Simulation summary

delafossite LaCuO2 (space group R-3m) (-0.8% biaxial strain in the (10-10) plane) was studied in HSE06, where its CBM effective mass equals 0.67 m_0.
monoclinic AsOFCl2 (space group P21/c, monoclinic) was studied in r2SCAN+D3(BJ), where its CBM effective mass equals 0.89 m_0.